According to HSE06 hybrid DFT, Sr2CuGe (R3m) (remark: doubtful: it includes the strain energy of another functional's geometry) has a ΔEf of -0.39 eV atom⁻¹.

At the r2SCAN meta-GGA level, Al2BP3 (P3m1) (+1% axial strain in the [0001] direction) shows a mean atomic volume of 17.7 Å³ per atom.